First-principles data

Q: What does SOGGA give for a (110)-oriented surface of tetragonal Ba4Mg5La intermetallic (space group P4/mmm) (8.9 Å thick)?
A: The WF is 2.66 eV.

Task: estimate the HISS result for a (110) thin film of Mg3Ir2Ag intermetallic (around 11 Å in thickness, indices relative to the ordered structure's axes, outermost Ag exchanged for Au) (remark: doubtful: the k-mesh, or the interpolation on it, may be too coarse).
Answer: WF 4.37 eV

Q: What does LDA give for a (101)-oriented surface of tetragonal strontium scandium arsenide SrScAs (space group P4/nmm) (11.6 Å thick)?
A: The WF is 3.58 eV.

Q: What does MS-PBEl give for a (100)-oriented surface of monoclinic VMo4 intermetallic (space group C2/m) (12.6 Å thick)?
A: The WF is 3.96 eV.

Task: estimate the mBEEF result for a (010) film of Mg2CuNiGe2 (about 12 Å thick ({001} on the underlying tetragonal axes), with Zn for the outermost Mg).
Answer: WF 4.53 eV

Task: estimate the GGA-PBEsol result for a (110) thin film of ScNi intermetallic (ca. 9 Å thick).
Answer: WF 3.52 eV

Q: What does GGA-PBEsol give for a (100) thin film of CaZnGa3 intermetallic (approx. thickness 8 Å, Mg instead of the outermost Ca)?
A: The WF is 4.26 eV.

Q: What does N12 give for a (101) thin film of TaAs2 (tantalum diarsenide) (approx. thickness 10 Å, P instead of the outermost As)?
A: The WF is 4.82 eV.

Q: What does LDA give for a (110)-oriented surface of cubic CrRuIrGa intermetallic (space group F-43m) (10.5 Å thick) (remark: not the ground state)?
A: The WF is 5.09 eV.

Q: What does HSE give for a (110)-oriented surface of tetragonal Nb5In intermetallic (space group P4/mmm) (4.8 Å thick)?
A: The WF is 4.52 eV.

Task: estimate the r2SCAN+D3(BJ) result for a (001)-oriented surface of orthorhombic copper platinum antimonide CuPtSb (space group Cmce) (12.9 Å thick).
Answer: WF 4.74 eV

Task: estimate the LDA result for a neutral I vacancy in a sheet of CuI (36-atom cell).
Answer: WF 5.19 eV

Q: What does HSE give for a (010)-oriented surface of orthorhombic niobium copper silicide Nb2CuSi2 (space group Immm) (12.9 Å thick)?
A: The WF is 4.43 eV.

Task: estimate the r²SCAN result for a (100)-oriented surface of tetragonal SrCa2Pd2 intermetallic (space group P4/mbm) (11.8 Å thick).
Answer: WF 2.95 eV

Q: What does MGGAC give for a (10-10)-oriented surface of hexagonal ThNiAl intermetallic (space group P-62m) (12.0 Å thick)?
A: The WF is 2.91 eV.

Q: What does HSE give for a (110) thin film of Zr2NbIn intermetallic (ca. 12 Å thick)?
A: The WF is 4.29 eV.

Task: estimate the GGA-PBEsol result for the (11-20) surface of MgSn4Te5 (space group R-3m) (6.6 Å film) (remark: doubtful).
Answer: WF 4.48 eV

Q: What does r²SCAN give for a (100)-oriented surface of orthorhombic copper bismuth oxide CuBiO3 (space group Pnma) (13.2 Å thick)?
A: The WF is 5.23 eV.

Task: estimate the GGA-PBEsol result for a (010)-oriented surface of monoclinic lithium gold phosphide LiAuP2 (space group C2/m) (8.0 Å thick).
Answer: WF 4.98 eV

Q: What does BEEF-vdW give for a (110)-oriented surface of monoclinic MgGa5 intermetallic (space group C2/m) (3.7 Å thick)?
A: The WF is 4.50 eV.

Q: What does HSE give for a (110)-oriented surface of tetragonal Ti4MoCo3 intermetallic (space group P4/mmm) (8.5 Å thick)?
A: The WF is 4.30 eV.

Q: What does r2SCAN+SOC give for the (100) surface of TaP (space group I41md) (8.3 Å film)?
A: The WF is 4.85 eV.

Q: What does r²SCAN give for the (11-20) surface of Fe2Co2Ni (space group R3m) (4.9 Å film)?
A: The WF is 4.25 eV.

Task: estimate the LDA result for the (110) surface of FePtCu2 (space group P4mm) (9.5 Å film).
Answer: WF 5.17 eV